Calculated properties

Compound & Case & Theory & Remark & Vacuum potential energy step change from the unmodified surface, relative to the deep-slab potential [eV] \\
\hline
initially bare amorphous HfO2, after adsorbing 10.0 HCl per nm² & 1.20 nm² cell & RPBE//r²SCAN+rVV10 & a rebuilt layer, which a real surface needn't reach; one patch of a glass that a learned potential made & 0.96 \\
F-capped α-cristobalite SiO$_2$ (101) facet (4.9 F per nm²) further modified by swapping out single O atoms for 2 F each at a density of 0.6 swaps per nm² & 1.63 nm² slab cell & RPBE//r²SCAN+rVV10 & - & 0.04 \\
OH-terminated a-Al$_2$O$_3$ (rearranged) after substitution of Br for 0.9 OH per nm² & 1.11 nm² slab cell & RPBE//r²SCAN+rVV10 & one patch of a glass that a learned potential made & 0.33 \\
initially bare anatase TiO2(101), after replacing 1.7 O per nm² by 2 Br each & 1.16 nm² cell & HSE06//r²SCAN+rVV10 & - & 0.81 \\